{"formula": "tetragonal K₂HgSnTe₄", "sg": "I-4", "xc": "a fit to the RPA's screening (on r2SCAN's bands)", "inverse screening length μ [Å⁻¹]": 1.06}
{"formula": "monoclinic Ca₉FeO₁₀", "sg": "C2/m", "xc": "hybrid DFT (HSE06)", "volume [Å^3/atom]": 13.4}
{"formula": "trigonal Fe₁₀Co₃Si₁₁", "sg": "P3", "xc": "DFT (r2SCAN)", "enthalpy of formation [eV per atom]": -0.29}
{"formula": "tetragonal ZnSb₂", "sg": "P4₁2₁2", "xc": "DFT (r2SCAN)", "calculated band gap E_g [eV]": 1.02}
{"formula": "tetragonal Sr₂Ti₂O₅", "sg": "P4₂/mmc", "xc": "DFT (r2SCAN)", "density [g/cm^3]": 4.87, "energy relative to the most stable decomposition products [meV/atom]": 36, "atomization energy per atom [eV per atom]": 6.22, "DOS at the Fermi level [per eV per atom]": 0.27}
{"formula": "Bi(IO3)(SO4)", "sg": "P21/c", "xc": "r2SCAN+rVV10", "volume [Å^3/atom]": 13.9}
{"formula": "Mg2SiO4", "sg": "Fd-3m", "xc": "DFT (r2SCAN)", "aa component of the lattice thermal conductivity tensor at 300 K (BTE with r2SCAN force constants) [W/(m·K)]": 33.37, "κ_lat,b (300 K, BTE, r2SCAN) [W/(m·K)]": 33.37, "lattice thermal conductivity κ_L in the c direction at 300 K from the phonon BTE with the r2SCAN functional [W/(m·K)]": 33.37, "phonon mean free path at which the normalized cumulative κ_L reaches 0.5 (BTE with r2SCAN, T = 300 K) [nm]": 60.7, "isotopically pure average lattice thermal conductivity at 300 K (r2SCAN, BTE) [W/(m·K)]": 34.49, "four-phonon contribution to the total scattering rate of heat-carrying phonons at 300 K (BTE, r2SCAN) [%]": 3.4, "experiment": "Mg2SiO4 (forsterite, Pnma): thermal conductivity = 3 W/(m K) (ceramic, 298 K), thermal conductivity = 3.3 W/(m K) (ceramic)"}
{"formula": "trigonal AgScSe₂", "sg": "P-3m1", "case": "carriers: holes", "xc": "PBEsol, with HSE06's band energies", "μ_h (best axis, full matrix elements) [cm²/Vs]": 150, "μ_p in the basal plane of a uniaxial (tetragonal, trigonal or hexagonal) crystal [cm²/Vs]": 150, "mobility of holes in the c direction for tetragonal, trigonal or hexagonal symmetry [cm²/Vs]": 88, "weighted hole mobility μ(m*_DOS/m_e)^(3/2) [cm²/Vs]": 25, "momentum relaxation time τ_m for holes [fs]": 25, "p-type Seebeck coefficient magnitude predicted by that model for 10¹⁸ carriers/cm³ [uV/K]": 330}
{"formula": "langbeinite-type Tl₂Ni₂(SO₄)₃", "xc": "r2SCAN+U", "remark": "the magnetic order is undecided", "magnetic moment per atom [μB/atom]": 0.00}
{"formula": "orthorhombic Tl₂HgS₂", "sg": "Pnnm", "xc": "DFT (r2SCAN)", "magnetic moment per atom [μB/atom]": 0.00}
{"formula": "tetragonal BaCu₂S₂", "sg": "I4/mmm", "xc": "DFT (r2SCAN)", "bulk modulus [GPa]": 72}
{"formula": "hexagonal AcIn₃", "sg": "P6₃/mmc", "case": "(20-21)-oriented surface", "xc": "r2SCAN+rVV10", "workfunction [eV]": 3.75}